lead tin selenide PbSnSe2 in R-3m, uniaxially strained by +1.2% along [11-20] by DFT-r2SCAN -> cell volume per atom 29 A^3/atom